Calculated properties

compound	symmetry	system	method	remark	E_f [eV per atom]	lab value
RuSi2	P4/mmm, tetragonal	-	MACE-MPA-0 (machine-learned potential)	-	-0.4	RuSi2 (phase not stated): formation enthalpy = -16 kcal/mol (298 K)
ordered Zr3Ge0.5Si0.5	P-6m2, hexagonal	-	optB88-vdW	doubtful: it includes the strain energy of another functional's geometry	-0.4	-
C5FeSe5	C2/c, monoclinic	-	LDA	doubtful: it includes the strain energy of another functional's geometry	1.1	-
In2Ga2B4AsP7	P1, triclinic	P1 site ordering, fraction of unlike pairs = 26%	PBEsol	doubtful: a label or description may not fit the structure that was computed	-0.1	-
HfTiSe2Te2	P-3m1, trigonal	-	rev-vdW-DF2	-	-0.9	-
TaCo	R-3m	-	PBEsol	-	0.2	-
Hf5C4S	R-3m, rhombohedral	-	OFR2	doubtful: it includes the strain energy of another functional's geometry	-1.2	-
Ag8In2Sb	C2/m	-	SG4	doubtful: it includes the strain energy of another functional's geometry	0.1	-
BaAgCl6	R-3m	-	r2SCAN	-	-1.2	-
RuIn3	P42/mnm, tetragonal	-	PBEsol	-	-0.1	-
ZrWNbC3	P3m1, trigonal	-	r2SCAN	-	-0.6	-
Sr2CoCuP2	P-6m2, hexagonal	-	LDA	doubtful: it includes the strain energy of another functional's geometry	-0.8	-
PtMo2Se4Te2	P3m1, trigonal	-	rev-vdW-DF2	-	-0.3	-
Sr4Ca2SnGeTe8	C2/m, monoclinic	-	PET-OMat-S (machine-learned potential)	-	-1.3	-
Zr3IrCoNiAl3	P-62m, hexagonal	-	r2SCAN+rVV10	doubtful: it includes the strain energy of another functional's geometry	-0.8	-
Mn6FeGaO2	Fm-3m, cubic	-	RPA@PBEsol	doubtful: it includes the strain energy of another functional's geometry	-0.4	-